Computed values

Crystal  Symmetry  System  Functional  Remark  Result
rhombohedral CdFeBa2  R3m  -  LDA  -  largest spin moment on one atom 2.557 μB
tetragonal Al2InP2As  I-4m2  under biaxial strain of -1.5% in the (110) plane  r2SCAN  -  strain normal to the (110) plane 1.479 %
trigonal Sn3NbS8  P-3m1  -  MACE-MPA-0 (machine-learned potential)  doubtful: it includes the strain energy of another functional's geometry  formation energy -0.50 eV/atom
orthorhombic ScYO3  Imma  -  HSE06  -  calculated smallest direct gap 5.218 eV
tetragonal Al2ZnW  I-4m2  15 GPa  MS2  -  density of states within about 0.2 eV of the Fermi level 0.122 states/eV per atom
rhombohedral RhLuH6  R-3m  with the lattice vectors of LaRhH6  PBEsol+DMFT  -  calculated band gap 1.10 eV
rhombohedral CaCN2  R-3m  -  HSE06+BSE  -  binding energy of the lowest direct exciton 1.400 eV; energy of the lowest bright exciton 4.364 eV; refractive index at 589 nm with excitons 1.897
rhombohedral Sn2CdAs2  R-3m  under +1.5% shear between [11-20] and [1-100]  HSE06  -  density of states within about 0.2 eV of the Fermi level 0.259 states/eV per atom; energy relative to the unstrained cell 0.495 meV/atom; shear stress 0.420 GPa